Computed values

crystal; space group; case; theory; remark; result
α-Al2O3; R-3c; Si on Al's site next to Si on Al's site, charge +1, spin 1/2, about C1 symmetry, nucleus: O with 3 Al at 1.80 to 1.91 Å, 2.3 Å from the atom with the most spin; r2SCAN on HSE06 geometries; "this charge is never the stable one; in a test radical the isotropic part was over 25% off the all-electron value"; "isotropic ¹⁷O hyperfine constant A_iso -99.0 MHz; ¹⁷O anisotropic hfi parameter (A∥ − a)/2 -11.5 MHz"
monoclinic ZrO₂; P2₁/c; Mg atom occupying a Zr lattice site adjacent to an Y atom occupying a Zr lattice site, charge 0, spin 1/2, about C1 symmetry, nucleus: O with 1 O at 1.32 Å, 1 Mg at 2.30 Å and 1 Zr at 2.32 Å, with the most spin; r2SCAN on HSE06 geometries; in a test radical the isotropic part was over 25% off the all-electron value; "isotropic ¹⁷O hyperfine constant A_iso -58.5 MHz; ¹⁷O anisotropic hfi parameter (A∥ − a)/2 -75.2 MHz"
monoclinic HfO₂; -; La atom occupying a Hf lattice site adjacent to a Zr atom occupying a Hf lattice site, charge +1, spin 1, about C1 symmetry, nucleus: O with 1 Zr at 2.05 Å, 1 Hf at 2.22 Å, 1 O at 2.29 Å and 1 La at 2.34 Å, with the most spin; r2SCAN on HSE06 geometries; in a test radical the isotropic part was over 25% off the all-electron value; "isotropic ¹⁷O hyperfine constant A_iso -39.8 MHz; ¹⁷O anisotropic hfi parameter (A∥ − a)/2 -36.1 MHz"
rutile TiO₂; P4₂/mnm; Ag atom occupying a Ti lattice site, charge -2, spin 1/2, about C2h symmetry, nucleus: O with 2 Ti at 1.81 to 1.85 Å and 1 Ag at 2.30 Å, 2.3 Å from the atom with the most spin, mean of 2 alike; HSE06; -; "isotropic ¹⁷O hyperfine constant A_iso -2.41 MHz; ¹⁷O anisotropic hfi parameter (A∥ − a)/2 -3.46 MHz; Voronoi spin population of the atom 0.016 electrons; l = 1 component of the spin population in the atom's PAW sphere 0.016 electrons"
beta-Ga₂O₃; C2/m; Be atom occupying a Ga lattice site adjacent to a Fe atom occupying a Ga lattice site, charge -1, spin 5/2, on the Ga site with 4 O at a mean 1.84 Å and the Ga site with 6 O at a mean 2.00 Å, about C1 symmetry, nucleus: O with 3 Ga at 1.86 to 2.08 Å and 1 Fe at 2.07 Å, 2.07 Å from the atom with the most spin; HSE06; -; "isotropic ¹⁷O hyperfine constant A_iso -9.83 MHz; ¹⁷O anisotropic hfi parameter (A∥ − a)/2 -2.78 MHz; eQV_zz/h at the ¹⁷O nucleus -2.58 MHz; electric field gradient asymmetry parameter 0.35; Voronoi spin population of the atom 0.080 electrons; PAW-sphere s spin population of the atom 0.006 electrons"
ZnO; -; Ni atom occupying a Zn lattice site, charge 0, spin 1, about Cs symmetry, nucleus: O with 1 Ni at 1.97 Å and 3 Zn at 1.97 to 1.98 Å, 1.97 Å from the atom with the most spin; r2SCAN on HSE06 geometries; in a test radical the isotropic part was over 25% off the all-electron value; "isotropic ¹⁷O hyperfine constant A_iso -21.4 MHz; ¹⁷O anisotropic hfi parameter (A∥ − a)/2 -5.99 MHz"
hexagonal BN; -; O atom occupying a N lattice site adjacent to an O atom occupying a N lattice site, at the measured lattice, charge -1, spin 1/2, about C1 symmetry, nucleus: O with 2 B at 1.37 Å, part of the defect, 2.56 Å from the atom with the most spin; HSE06; -; "isotropic ¹⁷O hyperfine constant A_iso -3.99 MHz; ¹⁷O anisotropic hfi parameter (A∥ − a)/2 -0.68 MHz; Voronoi spin population of the atom 0.007 electrons; l = 1 component of the spin population in the atom's PAW sphere 0.002 electrons"
HfZrO4; Pc; N on O's site next to Y on Hf's site, polar orthorhombic phase, Hf and Zr in alternate (001) planes, charge +3, spin 1/2, on the O site with 2 Hf and 1 Zr at a mean 2.11 Å, about C1 symmetry, nucleus: O with 1 N at 1.33 Å, 2 Zr at 2.24 to 2.27 Å and 1 Hf at 2.70 Å, 1.33 Å from the atom with the most spin; HSE06; -; "isotropic ¹⁷O hyperfine constant A_iso -22.9 MHz; ¹⁷O anisotropic hfi parameter (A∥ − a)/2 -38.6 MHz; eQV_zz/h at the ¹⁷O nucleus -11.6 MHz; electric field gradient asymmetry parameter 0.55; Voronoi spin population of the atom 0.209 electrons; PAW-sphere s spin population of the atom 0.004 electrons"
4H-SiC; P63mc; Si on C's site next to interstitial O, 4H polytype, charge -1, spin 1/2, on the hexagonal site of C, about Cs symmetry, nucleus: O with 4 Si at 1.82 to 1.90 Å, part of the defect, 1.82 Å from the atom with the most spin; PBEsol on HSE06 geometries; this charge is never the stable one; "isotropic ¹⁷O hyperfine constant A_iso -68.1 MHz; ¹⁷O anisotropic hfi parameter (A∥ − a)/2 -21.4 MHz; eQV_zz/h at the ¹⁷O nucleus -4.71 MHz; Voronoi spin population of the atom 0.123 electrons"
c-In₂O₃; -; Se atom occupying an O lattice site, charge +1, spin 1/2, about C1 symmetry, nucleus: O with 4 In at 2.13 to 2.27 Å, 3.19 Å from the atom with the most spin; HSE06; this charge is never the stable one; "isotropic ¹⁷O hyperfine constant A_iso -23.6 MHz; ¹⁷O anisotropic hfi parameter (A∥ − a)/2 -8.85 MHz; eQV_zz/h at the ¹⁷O nucleus -2.15 MHz; electric field gradient asymmetry parameter 0.55; Voronoi spin population of the atom 0.054 electrons; PAW-sphere s spin population of the atom 0.003 electrons"
rutile GeO₂; -; Si atom occupying a Ge lattice site adjacent to the O vacancy, charge +1, spin 1/2, about C2v symmetry, nucleus: O with 1 Si at 1.76 Å and 2 Ge at 1.91 to 1.98 Å, 3.37 Å from the atom with the most spin, mean of 4 alike; PBEsol on HSE06 geometries; this charge is never the stable one; "isotropic ¹⁷O hyperfine constant A_iso -7.59 MHz; ¹⁷O anisotropic hfi parameter (A∥ − a)/2 -1.23 MHz; eQV_zz/h at the ¹⁷O nucleus 6.31 MHz; Voronoi spin population of the atom 0.013 electrons"
alpha-quartz SiO₂; -; S atom occupying an O lattice site adjacent to a S atom occupying an O lattice site, charge +1, spin 1/2, about C2 symmetry, nucleus: O with 2 Si at 1.60 to 1.63 Å, 3.06 Å from the atom with the most spin, mean of 2 alike; DD-PBE0 on HSE06 geometries; -; "isotropic ¹⁷O hyperfine constant A_iso -1.97 MHz; ¹⁷O anisotropic hfi parameter (A∥ − a)/2 -0.91 MHz; eQV_zz/h at the ¹⁷O nucleus -5.29 MHz; Voronoi spin population of the atom 0.006 electrons"
MgO; -; Na atom occupying a Mg lattice site, charge 0, spin 1/2, about Cs symmetry, nucleus: O with 6 Mg at 2.09 to 2.14 Å, 2.88 Å from the atom with the most spin; HSE06; "HSE06, which gave the structure, may spread the hole too far; its structure isn't quite that of the measured centre"; "isotropic ¹⁷O hyperfine constant A_iso -3.94 MHz; ¹⁷O anisotropic hfi parameter (A∥ − a)/2 -10.4 MHz; eQV_zz/h at the ¹⁷O nucleus -1.28 MHz; electric field gradient asymmetry parameter 0.26; Voronoi spin population of the atom 0.061 electrons; PAW-sphere s spin population of the atom 0.001 electrons"
cubic Y2O3; Ia-3; Hf on Y's site next to a vacancy of O, charge 0, spin 1/2, on the Y site with 6 O at a mean 2.28 Å, about C1 symmetry, nucleus: O with 4 Y at 2.23 to 2.29 Å, 4.51 Å from the atom with the most spin; HSE06; -; "isotropic ¹⁷O hyperfine constant A_iso -8.39 MHz; ¹⁷O anisotropic hfi parameter (A∥ − a)/2 -1.57 MHz; eQV_zz/h at the ¹⁷O nucleus 0.57 MHz; electric field gradient asymmetry parameter 0.76; Voronoi spin population of the atom 0.036 electrons; PAW-sphere s spin population of the atom 0.001 electrons"